First-principles data

1. GaN (gallium mononitride), silver-on-gallium substitution, charge 0, spin 1, about Cs symmetry, nucleus: Ga with 4 N at 1.94 to 1.95 Å, 1.94 Å from the atom with the most spin, mean of 2 alike, the higher in axial coupling's size of 2 such: DD-PBE0 on HSE06 geometries e²qQ/h for ⁶⁹Ga 7.62 MHz, spin-up minus spin-down electron count in the atom's Voronoi cell 0.000 electrons
2. monoclinic gallium sesquioxide, tantalum-on-gallium substitution, charge +1, spin 1/2, on the Ga site with 6 O at a mean 2.00 Å, about Cs symmetry, nucleus: Ga with 4 O at 1.83 to 1.85 Å, 3.34 Å from the atom with the most spin, mean of 2 alike: PBEsol on HSE06 geometries (remark: sensitive to the k-mesh) e²qQ/h for ⁶⁹Ga 17.5 MHz, spin-up minus spin-down electron count in the atom's Voronoi cell 0.003 electrons